Simulation summary

| crystal | symmetry | case | theory | result |
|---|---|---|---|---|
| SiGe (10-10) | R-3m, No. 166 | 6.9 Å film with H-terminated surfaces | DFT (PBEsol) | CBM depth below vacuum 3.43 eV |
| Ta6InSn | Pm-3, No. 200 | neutral In-on-Ta antisite (In(Ta)), 32-atom host supercell, chemical potentials taken from the elemental phases | PET-MAD-S 1.6 (machine-learned potential) | formation energy 0.63 eV |
| InGaAlAsSb2 | Cm, No. 8 | - | DFT (PBE) | ΔHf -0.18 eV atom⁻¹ |
| Al4C2Si (11-20) | R-3m, No. 166 | 8.9-Å-thick slab | PBE+D4 | work function Φ 4.06 eV |